DFT results

| formula | space group | system | method | remark | result |
|---|---|---|---|---|---|
| NiAs-type titanium monoselenide | - | Mg-for-Ti substitution (Mg_Ti), 1 out of 18 | HSE | doubtful: it includes the strain energy of another functional's geometry | substitutional energy 0.9 eV |
| C1 N4 Ta5 | P-6m2 | neutral Ta vacancy (V_Ta) (site 1 of 3), 40-site supercell | r²SCAN | - | D(E) averaged from about 0.4 eV below to about 0.4 eV above EF 0.247 states/eV per atom |
| Ag3Te2 | P2 | Au substituting for Ag (10-fold site), 1 in 18 | vdW-DF3-opt2 | - | D(E) averaged from about 0.4 eV below to about 0.4 eV above EF 0.476 states/eV per atom |
| Li2MnF5 | C2/c | neutral F vacancy (next to 3 Li and 1 Mn), 32-atom cell, from the pure elements | r2SCAN+rVV10 | - | defect formation enthalpy ΔHf 4.1 eV |
| cesium silver iron chloride double perovskite | - | (110)-oriented surface, 10.7-Å-thick slab | HSE | not the ground state | ionization potential 7.1 eV |
| As1 Pr1 Te1 | Pnma | - | PET-OMat-S (machine-learned potential) | - | E_f -1.2 eV/atom |
| Co3 Pd1 | I4/mmm | - | HSE | doubtful: it relaxed to a cell whose proportions differ from the given one's by over 8% | E_f -0.2 eV/atom |
| Ta5Mo | P-3m1 | (10-10) surface, 4.0 Å film | LDA | doubtful: it includes the strain energy of another functional's geometry | γ_surf 3.4 J m-2 |
| HgAsP | - | (11-20) film, about 9 Å thick (on the ordered crystal's own axes), with N for the outermost P | GGA-PBEsol | - | theoretical bandgap energy 0.4 eV |
| Al1 Ga1 P1 Sb1 | Pm | Se-for-Sb substitution (Se_Sb) (site 2 of 2), 1 out of 8 | r²SCAN | - | theoretical max. energy gap near EF 0.752 eV; theoretical highest occupied to lowest unoccupied eigenvalue gap 0.000 eV |
| Au4 Ca5 Ge1 | P4/mmm | (110)-oriented surface, 10.0-Å-thick slab | HSE | doubtful: it includes the strain energy of another functional's geometry | γ_surf 0.6 J m-2 |
| Ir1 Nb5 Rh4 | P4/mmm | (110)-oriented surface, 4.0-Å-thick slab | HSE | - | theoretical bandgap energy 0.0 eV |
| Sc4 Si1 Te3 | I4/mmm | Ni-for-Si substitution (Ni_Si), 1 out of 4 | GGA-PBEsol | - | D(E) averaged from about 0.4 eV below to about 0.4 eV above EF 0.458 states/eV per atom |
| Ga1 Ir2 Ni5 | Fmmm | Al-for-Ga substitution (Al_Ga), 1 out of 4 | r2SCAN+SOC | doubtful: it includes the strain energy of another functional's geometry | substitutional energy -0.7 eV |
| Al2S3 (aluminum sulfide) | C2/m | neutral S vacancy (V_S) (site 2 of 3), 60-site supercell | r²SCAN | - | average outward displacement of the defect's nearest neighbors -0.119 angstrom; maximum host-atom displacement Δr_max 0.568 angstrom |
| AgAlS2 (silver aluminum sulfide) | P3m1 | - | GGA-PBEsol | - | isotropic shear modulus μ (Hill approximation) 35.62 GPa; E_Hill 94.20 GPa; c11 135.1 GPa; c12 52.61 GPa; c13 58.96 GPa; c33 197.0 GPa |
| Cu2 Sm1 Sn2 | P4/nmm | - | HSE03 | - | net magnetic moment μ 1.2 μ_B/atom |
| Sb2 Ta1 Zr5 | C2/c | As-for-Sb substitution (As_Sb), 1 out of 8 | PET-OMat-S (machine-learned potential) | - | substitutional energy -0.4 eV |
| Co2 Ni3 | R-3m | - | GGA-PBEsol | - | transverse elastic wave velocity in the polycrystal 3.568 km s⁻¹; Debye temperature ΘD from the average sound velocity 542.4 K |
| Bi1 Ca2 Cd1 Sb1 | Cmc2_1 | - | HSE | - | theoretical min. direct gap 0.566 eV; orientationally averaged effective hole mass (harmonic average) 0.124 m0 |
| Al4 Co1 Ru1 Sc3 | P-6 | - | r2SCAN+rVV10 | - | D(E) averaged from about 0.4 eV below to about 0.4 eV above EF 0.535 states/eV per atom |
| HfTiAuCu | P4mm | (110) surface, 11.6 Å film | GGA-PBEsol | - | D(E) averaged from about 0.2 eV below to about 0.2 eV above EF 0.715 states/eV per atom |
| Br4 Cs5 H1 | I4/mmm | (001)-oriented surface, 17.6-Å-thick slab | HSE | - | CBM depth below vacuum 0.9 eV |
| Ge1 Ir1 | Pnma | (100)-oriented surface, 5.6-Å-thick slab | HISS+SOC | - | workfunction 5.0 eV |